monoclinic HfO2 (space group P2_1/c, #14), Zr_Hf–Sr_Hf, charge -1, spin 1/2, about C1 symmetry, nucleus: Hf with 7 O at 2.02 to 2.42 Å, 2.03 Å from the atom with the most spin
functional: r2SCAN on HSE06 geometries
remark: the isotropic part lacks core polarization
isotropic component of the ¹⁷⁷Hf hyperfine tensor: -21.4 MHz
dipolar ¹⁷⁷Hf hyperfine coupling constant T (A∥ = a_iso + 2T): -0.81 MHz